{"formula": "O vacancy decorated with H and F near the interface of amorphous HfO₂ on amorphous InGaZnO₄", "case": "at a depth of 0.0 Å in amorphous HfO₂ from interface 1", "xc": "HISS", "remark": "one site in one model; includes a wider rearrangement of the stack; a lower structure may be missing; not checked against measurements", "binding energy (positive if bound) relative to free H and F atoms, charge +2 before and after [eV]": 7.48, "passivation energy relative to free H and F atoms (positive for binding), E_F at the valence-band top of a-InGaZnO₄ [eV]": 7.48, "binding energy vs. free H + free F atoms (bound if > 0), Fermi energy at the centre of the a-InGaZnO₄ gap [eV]": 7.48, "binding energy of one H and one F atom with respect to free atoms, positive for bound, Fermi level at the amorphous InGaZnO₄ conduction-band edge [eV]": 7.48}
{"formula": "nickel", "sg": "No. 225", "case": "under [100] uniaxial tensile stress", "xc": "PBEsol", "remark": "past the first instability in PBEsol", "lateral strain in the [010] direction at 30% elongation [%]": -5.9, "lateral strain in the [010] direction at 32.5% elongation [%]": -6.2, "lateral strain in the [010] direction at 35% elongation [%]": -6.3, "lateral strain in the [010] direction at 37.5% elongation [%]": -6.5, "lateral strain in the [010] direction at 40% elongation [%]": -6.7, "lateral strain in the [010] direction at 42.5% elongation [%]": -6.9}
{"formula": "monoclinic gallium(III) oxide", "case": "(Be_Ga + Ca_Ga) complex, charge 0, at a 6-fold site of Ga and a 4-fold site of Ga, C1 symmetry, atom: the defect's O, with 1 O, 1 Be, 1 Ga and 1 Ca as neighbours", "xc": "r2SCAN", "single-atom spring constant k_max along the stiffest direction with all other atoms clamped [eV/Å²]": 23.5, "intermediate principal value of the onsite force-constant tensor Φ_ii (all other atoms clamped) [eV/Å²]": 11.4, "smallest eigenvalue of the on-site force-constant matrix with all other atoms held fixed [eV/Å²]": 4.50}
{"formula": "clean AlN(101̄0)", "case": "N atom (bonded to N and O) of intact adsorbed N2O, adsorbed at an areal density of 1.08/nm²", "xc": "r2SCAN+rVV10", "N–N bond length [Å]": 1.25, "d_N-O [Å]": 1.36, "Δz above the uppermost heavy atom of the adsorbate-free surface [Å]": 2.2}
{"formula": "monoclinic hafnia", "sg": "No. 14", "case": "(La_Hf + Nb_Hf) complex, charge +1, spin 1/2, about C1 symmetry, nucleus: Hf with 7 O at 2.03 to 2.28 Å, 2.21 Å from the atom with the most spin", "xc": "DD-PBE0 on HSE06 geometries", "spin density integrated over the atom's Voronoi cell [electrons]": 0.004}
{"formula": "gallium phosphide", "case": "(Cd_Ga + Cd_Ga) complex, charge -1, spin 1/2, about C2v symmetry, nucleus: P with 2 Ga at 2.30 Å and 2 Cd at 2.52 Å, with the most spin", "xc": "PBEsol on HSE06 geometries", "spin density integrated over the atom's Voronoi cell [electrons]": 0.222}
{"formula": "bare monoclinic WO3(001)", "case": "band of the Mo-Cl stretch of Cl bonded to Mo (mixed with the W-O stretch of O bonded to Mo and W; one mode per cell) at the reacting site after the step MoO2Cl2 → MoO2Cl* + Cl*, 1.1 nm² cell", "xc": "rev-vdW-DF2", "remark": "the product may have lower forms", "mean bond length ⟨r⟩ of the stretching bonds [Å]": 2.237}
{"formula": "clean bixbyite In₂O₃(111) surface", "case": "Cl atom (bonded to 2 In of the surface) of reacted ZrCl4 (split into Cl3Zr (on In and O) and Cl (on In)), adsorbed at an areal density of 0.56/nm²", "xc": "HSE06 ΔSCF on r2SCAN+rVV10 geometries", "remark": "not checked against measurements; other products may be lower", "Cl 2p3/2 core-electron binding energy shift (ΔCEBE) relative to Cl bound to Zr in an isolated ZrCl₄ molecule [eV]": -2.73}
{"formula": "(505̄3) twin grain boundary in WC-structure TaN", "xc": "r2SCAN", "remark": "not checked against measurements", "perfect-crystal cleavage energy for the planes of the boundary [J m⁻²]": 6.34}
{"formula": "silanol-terminated SiO₂ (α-cristobalite, (101) face) with 4.9 single ≡Si–OH sites per nm²", "case": "intact adsorbed Pd(acac)2, adsorbed at an areal density of 0.61/nm²", "xc": "r2SCAN on r2SCAN+rVV10 geometries", "E_vac(with adsorbate) − E_vac(without adsorbate) [eV]": -0.73}
{"formula": "4H-SiC(0001), with one OH on each top Si atom", "case": "Al atom (bonded to O and 2 C, and to O of the surface) of intact adsorbed AlMe2(OiPr), coverage 1.02 per nm²", "xc": "r2SCAN on r2SCAN+rVV10 geometries", "remark": "an idealized termination", "Bader charge on Al in the ground state [e]": 2.36, "final-state partial charge on Al from Bader analysis, including the charge of the core hole [e]": 2.57, "gain in QTAIM electron population of the adsorbate due to the core hole (exaggerates the charge transfer)": 0.15}
{"formula": "Al diffusing along the Σ7 (321) grain boundary with symmetric tilt about [1̄11] in face-centred cubic Ir", "xc": "PBEsol", "remark": "the same calculation in r2SCAN missed its lab check", "E_seg relative to the most stable bulk Ir site (negative = bound) [eV]": -0.18}
{"formula": "amorphous In-Ga oxide (In:Ga = 1:1)", "case": "O atom (bonded to 3 In at 2.04 to 2.16 Å), defect-free, quenched sample 6", "xc": "r2SCAN", "remark": "such values missed their lab check; a learned potential made the glass", "¹⁷O quadrupolar coupling constant C_Q [MHz]": 5.19, "η_Q": 0.69}
{"formula": "V_O+2H defect near the interface of Al₂O₃ on GaAs(001) with an Ga-terminated surface", "case": "0.1 Å into the amorphous Al2O3 from interface 1, the upper cation-terminated (001) face of GaAs against Al2O3", "xc": "TASK", "remark": "one site in one model; one charge is only metastable; includes a wider rearrangement of the stack; the same calculation in HSE06 missed its lab check", "+2/+1 CTL relative to the GaAs VBM [eV]": 1.70, "+1/0 CTL relative to the GaAs VBM [eV]": -0.45}
{"formula": "vacancy-compensated Mg-doped zinc-blende AlN (6.25% of cation sites substituted, 2.08% of N sites vacant)", "case": "cell and ions relaxed to zero stress, single Al₄₅Mg₃N₄₇ SQS cell", "xc": "PBEsol", "remark": "not checked against measurements", "energy relative to the wurtzite phase [meV per formula unit]": 41.4}
{"formula": "the gas-phase protolysis GeH2F2 + HF → GeHF3 + H2", "xc": "ωB97M-V//ωB97X-D3(BJ)", "ΔH_r(T = 298 K) [kJ mol⁻¹]": -58.2, "reaction Gibbs energy Δ_rG at 100 °C and 1 bar [kJ mol⁻¹]": -48.6, "reaction Gibbs energy Δ_rG at 200 °C and 1 bar [kJ mol⁻¹]": -46.4, "reaction Gibbs energy Δ_rG at 300 °C and 1 bar [kJ mol⁻¹]": -44.4, "reaction Gibbs energy Δ_rG at 400 °C and 1 bar [kJ mol⁻¹]": -42.5}
{"formula": "amorphous InGaZnO4 (cooled at 3 K/ps)", "case": "O atom (bonded to 3 In and 1 Ga; 3.63 Å from the defect) at interstitial H (charge -1; as H on metal; nearest metals Zn at 1.6 Å, Ga at 1.7 Å, Zn at 3.0 Å, Ga at 3.2 Å and In at 3.3 Å)", "xc": "HSE06 on r2SCAN geometries", "remark": "such values missed their lab check; a learned potential made the glass; usually not the lowest form at this charge", "¹⁷O quadrupolar coupling constant C_Q [MHz]": 3.76}
{"formula": "unsaturated bond on a Si atom bonded to three O atoms, close to the interface of SiO₂ on Si₀.₅Ge₀.₅(001) strained to match Si", "case": "3.6 Å into the amorphous SiO2 from interface 2, total charge 0, reaction: Si-H + HF → Si-F + H2", "xc": "RPBE + transition-state theory with a kT/h prefactor", "remark": "one path at one site in one model; not checked against measurements", "log10 k_−1 (k_−1 in s⁻¹, reverse step, ZPE-corrected) at 125 °C": -21.9, "log10 k_−1 (k_−1 in s⁻¹, reverse step, ZPE-corrected) at 400 °C": -7.4}
{"formula": "ZnSe (space group F-43m) doped with As to 1.4×10²¹ cm⁻³ (6.25% substitution of Se)", "case": "periodically repeated neutral dopants, lattice constants fixed at the undoped r2SCAN values, no SOC", "xc": "LAK on r2SCAN geometries", "remark": "the same calculation in HSE06 missed its lab check", "calculated change in the gap between the host-like VBM and CBM on doping [eV]": -0.162}
{"formula": "gaseous BiMe", "case": "name: methylbismuth", "xc": "G0W0@ωB97X-D3(BJ)//ωB97X-D3(BJ)", "remark": "not checked against measurements", "electron binding energy of occupied level 7, numbered downward from the highest with degenerate levels taken together [eV]": 22.2}
{"formula": "O-adsorbed GaAs(110) (θ = 17.7 O/nm², initially adsorbate-free surface)", "case": "removal of one surface atom as Ga(g), cell area 1.35 nm²", "xc": "r2SCAN+rVV10", "remark": "not checked against measurements; a rebuilt layer, which a real surface needn't reach; an upper bound", "lowest removal energy found among the sites, with any ligands supplied by the surface [eV]": 6.13}
{"formula": "fluorine interstitial in the subsurface region of Mo₃Si(110) (Si-terminated)", "case": "weakest-bound of 7 F_ads per cell (10.3 nm⁻²) taken to its lowest-energy F_sub site ≤ 2.15 Å deep, the rest remaining F_ads", "xc": "rev-vdW-DF2", "height of the fluorine atom over the uppermost atoms of the pristine surface [Å]": -2.66, "minimum F–Si interatomic distance [Å]": 1.82, "minimum F–Mo interatomic distance [Å]": 2.08, "shortest distance from this fluorine atom to another fluorine atom of the layer [Å]": 4.43, "AIM atomic charge q_F [e]": -0.92}
{"formula": "β-Si₃N₄(0001) functionalized with NH₂ at 6.0/nm² and NH at 6.0/nm²", "case": "band of the rock of NH2 bonded to Si (mixed with the antisymmetric Si-N stretch of NH bonded to two Si; 4 modes per cell) at the reacting site before the step N-H* + HfCl4 → N-HfCl3* + HCl, simulation cell of 1.5 nm²", "xc": "r2SCAN+rVV10", "remark": "less sure, as it couples to atoms that were held", "relative weight of the specified vibration in the band [%]": 71}
{"formula": "the gas-phase ligand exchange Rh(C2H4)2(acac) + SiH2Cl2 → Rh(C2H4)2Cl + SiH2ClOC(CH3)(CHC(CH3)(O))", "case": "acac: acetylacetonate", "xc": "ωB97X-D3(BJ)", "molar reaction entropy Δ_rS at T = 298 K and p = 1 bar [J/(mol K)]": 30.1, "ΣZPE(products) − ΣZPE(reactants) [kJ mol⁻¹]": -0.2}